Calculated properties

the Bethe-Salpeter equation (on r2SCAN's bands) gives Cs2PtI4 in P4/mmm (gap: G0W0) a lowest singlet exciton binding energy from the Bethe–Salpeter equation of 1.417 eV, an energy separation from S_1 to the first bright excitonic state of 1149 meV, an energy spacing from the lowest singlet exciton (S_1) to the first nondark one of 1149 meV, a total oscillator strength of the first bright excitonic transition of 0.22 per nm³, a lowest bright exciton oscillator strength for optimally polarised light of 0.3 per nm³ and a ΔE_ST of 459.7 meV. Boltzmann equation in r2SCAN+rVV10 gives Ca3PbSe4 in Pm-3m a proportion of κ_L due to wave-like phonon tunnelling at 300 K (Boltzmann equation, r2SCAN) of 2.94 %, a ratio of κ_L in the most conductive direction to that in the least conductive at 300 K (Boltzmann transport, r²SCAN) of 1.00, a r2SCAN BTE phonon thermal conductivity κ_ph in the direction of poorest heat conduction at 300 K of 7.34 W m-1 K-1, a r2SCAN Boltzmann-equation mean phonon linewidth relative to frequency at 300 K of 1.33 % and a mean κ_lat at T = 300 K obtained by solving the phonon Boltzmann equation with r2SCAN force constants of 7.34 W m-1 K-1. Meep, on r2SCAN+D4 gives SbTe in P-3m1 a WGP extinction ratio at 193 nm of 11.4 dB and a wire-grid polarizer transmittance at 193 nm of 23 %. r2SCAN+U predicts that Cr2SnTeO8 in Cmmm has a shear modulus G of 113 GPa and a modulus of elasticity in tension of 289 GPa. r2SCAN predicts that BaMnPF in P4/nmm has a shear modulus G of 35 GPa and a modulus of elasticity in tension of 88 GPa. r2SCAN gives Mn4PdS8 in C2/m a mass per unit volume of 4.17 g cm⁻³, a formation energy ΔE_cp relative to the most competing phases of 39 meV/atom, an atomization energy per atom of 3.87 eV per atom and a Fermi-level density of states of 0.31 per eV per atom. r2SCAN gives the (331) surface of Hf2TcAl in Fm-3m a specific surface energy of 2.10 J m-2. r2SCAN predicts that Zn3Ti2O7 in Cmc21 has a cell volume per atom of 10.2 Å^3/atom.